Si dangling bond (backed by one Ge, one O and one Si) with added NH2 near the interface of HfO2/SiO2 on Si0.75Ge0.25(001) strained to Si, 0.6 Å from interface 1 into the Si0.75Ge0.25, whose upper (001) face abuts SiO2 by HISS (remark: one site in one model; shallow levels aren't counted; a lower structure may be missing) => stable charge across the gap of Si0.75Ge0.25 0.00 e
V_O near the interface of SiO2 on Si0.75Ge0.25(001), Si0.75Ge0.25 lattice-matched in plane to Si, d = 0.3 Å from interface 1 into Si0.75Ge0.25, NN: 2 Si by HISS (remark: one site in one model; shallow levels aren't counted) => stable charge across the gap of Si0.75Ge0.25 0.00 e